With hybrid DFT (HSE06), we obtain for a nitrogen dopant on a selenium site in Sn$_{4}$SeTe$_{3}$ (P2/c) (on 1 of 4 sublattice sites) a theoretical E$_{LUMO}$ − E$_{HOMO}$ of 0.000 eV.
With DFT (r2SCAN), we obtain for a neutral vacant magnesium site (site 2 of 2) in ZnCd$_{4}$Mg$_{2}$Se$_{7}$ (R3m) (supercell size: 42 atoms, reference: pure elements) a formation enthalpy of 5.51 eV.
Calculations on the (110) surface of MgSc2Fe (P4/mmm) (4.4 Å film) with r2SCAN+SOC yield a DOS within ~0.2 eV of E$_{F}$ of 1.173 states/eV per atom, a max. atomic spin moment m$_{s}$ of 2.444 μB and a maximum absolute m$_{orb}$ over all atomic sites of 0.039 μB.
With DFT (PBEsol), we obtain for a Cd$_{2}$SeTe(110) slab (Pmc2$_{1}$) (11.5 Å slab) a theoretical energy band gap of 1.18 eV.
With DFT (r2SCAN), we obtain for a (10-10) film of Nb6CN2 (about 9 Å thick (on the ordered crystal's own axes), with Ta for the outermost Nb) a work function of 3.84 eV.
Calculations on ZrRh5Al4 (P4/mmm) with SevenNet-0 (machine-learned potential) yield a formation enthalpy of -1.03 eV per atom.
Calculations on a Ga$_{2}$CoTi(001) slab (Cmcm) (9.2 Å slab) with DFT (LDA) yield a DOS within ~0.2 eV of E$_{F}$ of 0.496 states/eV per atom.
With HISS, we obtain for Cd3HgS3Se (Cm) a theoretical widest gap in the density of states around E$_{F}$ of 1.877 eV and a theoretical E$_{LUMO}$ − E$_{HOMO}$ of 1.877 eV.
Calculations on a lutetium dopant on a scandium site (14-fold site) in ZnRh$_{4}$Sc$_{3}$ (R-3m) (on 1 of 12 sublattice sites) with r2SCAN+D3(BJ)-ATM yield a substitution energy of 0.31 eV.
Calculations on a neutral vacant antimony site in AuSb (Fm-3m) (in the antimony-rich limit, using a cell of 32 atoms) with hybrid DFT (HSE06) (remark: doubtful: it includes the strain energy of another functional's geometry) yield a formation enthalpy of 0.90 eV.
With DFT (PBEsol), we obtain for Al$_{3}$Cu$_{3}$Ir$_{2}$Co (Fmm2) a cell volume per atom of 12.5 Å³/atom.
With hybrid DFT (HSE06), we obtain for the (100) surface of MnNi5 (Cmmm) (5.2 Å film) a total magnetic moment per atom of 1.38 Bohr magnetons per atom.
With DFT (r2SCAN), we obtain for Sb substituting for Bi (site 3 of 3) in BiTeO4 (P1) (1 in 8) a lattice parameter along the a axis of 5.626 Å, a unit-cell parameter b of 7.019 Å, a cell parameter along the c axis of 9.932 Å, an average nearest-neighbor distance at the 5-coordinate dopant site of 2.199 Å and a volumetric strain based on volume per atom of -0.283 %.
Calculations on Zn substituting for Si in La2Ni2GeSi (P4mm) (1 in 4) with rev-vdW-DF2 (remark: doubtful: it includes the strain energy of another functional's geometry) yield a substitution energy of 1.00 eV.
Calculations on Mg substituting for Si (site 3 of 3) in open-framework Si (Si24) (Cmcm) (1 in 60) with DFT (PBEsol) (remark: doubtful) yield a total spin magnetic moment of the cell of 0.500 μB and a max. atomic spin moment m$_{s}$ of 0.064 μB.
Calculations on a Zn$_{2}$AgY$_{3}$(101) slab (P4/mmm) (6.7 Å slab) with DFT (r2SCAN) yield a surface energy per unit area of 1.42 J/m².
Calculations on a neutral Lu vacancy in Lu2Ge2O7 (C2/m) (33-atom cell) with PBEsol+SOC yield a total spin magnetic moment of the cell of 2.98 μB, a max. atomic spin moment m$_{s}$ of 0.419 μB and a maximum absolute m$_{orb}$ over all atomic sites of 0.037 μB.
Calculations on a HgPdTl$_{2}$Cl$_{6}$(100) slab (C2/m) (10.3 Å slab) with DFT (PBEsol) yield a surface energy per unit area of 0.10 J/m².
With DFT (r2SCAN), we obtain for Y$_{4}$Sb$_{3}$Bi (I4/mmm) (remark: doubtful: the average over energy may be far from the value at the Fermi level itself, and can even change the other way) a DOS within ~0.4 eV of E$_{F}$ of 0.122 states/eV per atom.
With DFT (LDA), we obtain for La$_{2}$MgBaO$_{5}$ (Immm) a theoretical widest gap in the density of states around E$_{F}$ of 2.562 eV and a theoretical E$_{LUMO}$ − E$_{HOMO}$ of 2.562 eV.
With DFT (r2SCAN), we obtain for a silver dopant on a tin site in rutile tin dioxide (P4$_{2}$/mnm) (on 1 of 8 sublattice sites) a theoretical E$_{LUMO}$ − E$_{HOMO}$ of 0.000 eV.
With DFT (r2SCAN), we obtain for ScMo2Al4 (I4/mmm) a formation enthalpy of -0.41 eV per atom.
With DFT (r2SCAN), we obtain for Fr3HBr2 (P-3m1) an electron effective mass m* of 0.44 m_0.
With DFT (PBEsol), we obtain for a ZnHg$_{2}$STe$_{2}$(11-20) slab (P3m1) (4.4 Å slab) an ionization potential (IP) of 5.34 eV.
Calculations on Hg substituting for Cd (site 1 of 3) in Cd3Zn3Se2Te4 (P3m1) (1 in 12) with r2SCAN+SOC (remark: doubtful: it includes the strain energy of another functional's geometry) yield a substitution energy of 0.76 eV.
With DFT (PBEsol), we obtain for Al$_{2}$CuNi$_{3}$ (Cmmm) an elastic Debye temperature θ$_{D}$ of 483.1 K.
Calculations on neutral antisite scandium on the zirconium sublattice in ZrScSi (P4/nmm) (24-atom host supercell) with vdW-DF2 yield a DOS within ~0.4 eV of E$_{F}$ of 0.807 states/eV per atom.
Calculations on Fe$_{2}$Ba$_{3}$O$_{8}$ (R-3m) with DFT (PBEsol) yield a total magnetic moment per atom of 0.46 Bohr magnetons per atom.
With DFT (r2SCAN), we obtain for a ZnRu$_{4}$Ti$_{5}$(110) slab (P4/mmm) (8.6 Å slab) an average nearest-neighbor distance of 2.570 Å, a slab thickness between the outermost nuclei of 6.636 Å and a smallest interatomic separation of 2.475 Å.
Calculations on a NiCo$_{2}$Nb(0001) slab (R-3m) (6.2 Å slab) with PBEsol+SOC yield a theoretical energy band gap of 0.00 eV.
Calculations on Na substituting for Rb in RbCuF3 (Cmmm) (1 in 6) with DFT (r2SCAN) yield a lattice parameter along the a axis of 8.248 Å, a unit-cell parameter b of 8.246 Å, a cell parameter along the c axis of 3.965 Å, an average nearest-neighbor distance at the 12-coordinate dopant site of 2.816 Å and a volumetric strain based on volume per atom of -3.446 %.
Calculations on SrBF$_{5}$ (Amm2) with hybrid DFT (HSE06) yield a theoretical energy band gap of 9.06 eV.